Crystal, Case, Method, Remark, ⟨d⟩ of the stretching bonds [Å]
α-cristobalite SiO2(101) surface with 2.4 trimethylsiloxy and 2.4 OH groups per nm², "band of the O-H stretch of OH bonded to Si (one mode per cell) at the reacting site before the step O-H* + SiMe3(NMe2) → O-SiMe3* + HNMe2, cell covering 1.6 square nanometres", rev-vdW-DF2, one of several forms of this termination, 0.974